First-principles data

Rb2CdO2 [Pbcn], (001) facet, 9.4 Å slab by TASK => valence band maximum below the vacuum level 2.8 eV
Sr3SiO [Pnma], (100) surface, 3.5 Å film by r²SCAN+rVV10 => valence band maximum below the vacuum level 2.5 eV
Cs2PbSbH [P21/m], (010) surface, 9.3 Å film by PBEsol+D3(BJ) => valence band maximum below the vacuum level 2.2 eV
ordered Si0.5Ge0.5 [Fmmm], (001) facet, 14.6 Å layer with hydrogen surface passivation by DFT-HSE06 => valence band maximum below the vacuum level 4.6 eV
CsGeBiBr6 [P312], (11-20) facet, 10.9 Å slab by DFT-HSE06 => valence band maximum below the vacuum level 6.9 eV
LaScNiP2 [P63mc], (10-10) facet, 3.5 Å slab by DFT-HSE06 => valence band maximum below the vacuum level 2.9 eV
ordered Hg0.6Zn0.4Te [C2], (100) facet, 10.0 Å slab by DFT-HSE06 => valence band maximum below the vacuum level 5.8 eV
K2AuAgO4 [Amm2], (010) facet, 6.4 Å slab by DFT-PBEsol => valence band maximum below the vacuum level 4.0 eV
CuInO3 [R3m], (11-20) surface, 10.2 Å film by DFT-r2SCAN (remark: doubtful: the cells may differ in a second way, such as a distortion that only some of them made, so their differences needn't come from the stated change) => valence band maximum below the vacuum level 6.1 eV
Gd2CuO4 [I4/mmm], (100) facet, 3.9 Å slab by r²SCAN+SOC => valence band maximum below the vacuum level 5.3 eV
GeO2 [Pna21], (010) facet, 10.8 Å slab by DFT-r2SCAN => valence band maximum below the vacuum level 8.2 eV
Ca2MgS3 [Immm], (001) facet, 11.6 Å slab by DFT-r2SCAN => valence band maximum below the vacuum level 4.5 eV
Cu2CrSe4 [I-42m], freestanding sheet, 3 layers thick by DFT-r2SCAN => valence band maximum below the vacuum level 5.1 eV
alpha-cristobalite BeF2, (001) facet, 8.3 Å slab by HSE12 => valence band maximum below the vacuum level 11.5 eV
Cd2Hg3S2Te3 [R3m], (11-20) facet, 6.6 Å slab by DFT-r2SCAN => valence band maximum below the vacuum level 5.4 eV
SrLa2S2F4 [I4/mmm], (100) surface, 8.0 Å film by DFT-r2SCAN => valence band maximum below the vacuum level 5.1 eV
MgCdZnTe3, (010) slab, ca. 9 Å thick, in the ordered crystal's own setting by DFT-HSE06 => valence band maximum below the vacuum level 6.0 eV
ScZrTaO6 [P42nm], (100) facet, 9.6 Å slab by r²SCAN+D3(BJ) => valence band maximum below the vacuum level 8.0 eV
K2CuNbSe4 [Fddd], (010) facet, 10.0 Å slab by HISS => valence band maximum below the vacuum level 5.5 eV
Ca2MnI6, neutral missing I atom (v_{I}) in a sheet, supercell size: 36 atoms by DFT-r2SCAN => valence band maximum below the vacuum level 3.2 eV
Cd5S2SeTe2 [Cm], (010) surface, 8.7 Å film by DFT-HSE06 => valence band maximum below the vacuum level 6.1 eV
MgCu2SiS4 [I-42m], (100) facet, 8.1 Å slab by DFT-HSE06 => valence band maximum below the vacuum level 6.3 eV
WAlO4 [C2/m], (110) surface, 9.7 Å film by DFT-PBEsol => valence band maximum below the vacuum level 5.4 eV
SrW2O6 [C2/m], (010) facet, 13.2 Å slab by DFT (LDA) => valence band maximum below the vacuum level 6.3 eV
InGa5Te3Se3, neutral Se-on-Te antisite defect (Se_{Te}) (site 1 of 3) in a sheet, supercell size: 36 atoms by PBEsol+D3 => valence band maximum below the vacuum level 5.4 eV
YSiTe3 [P-31m], freestanding sheet, 3 layers thick by HSE06+D3 => valence band maximum below the vacuum level 6.1 eV
Mg2TaN3, (100) slab, approximately 10 Å in thickness, {11-20}-oriented in the parent hexagonal frame, calcium in place of the outermost magnesium by DFT (LDA) => valence band maximum below the vacuum level 3.3 eV
Cd5ZnTe6 [P31m], (10-10) facet, 6.8 Å slab by DFT-r2SCAN => valence band maximum below the vacuum level 5.7 eV
In2NAs [Pmc21], (110) facet, 16.9 Å slab by DFT-r2SCAN => valence band maximum below the vacuum level 5.1 eV
ordered InSe0.5S0.5 [Pmn21], freestanding sheet, 2 layers thick by r²SCAN+D3(BJ)-ATM+SOC => valence band maximum below the vacuum level 6.1 eV
Li2SrGeS4 [I-42m], (100) facet, 9.8 Å slab by DFT-HSE06 => valence band maximum below the vacuum level 7.2 eV
K6O2Se [P-31m], (11-20) facet, 10.3 Å slab by DFT-r2SCAN => valence band maximum below the vacuum level 1.9 eV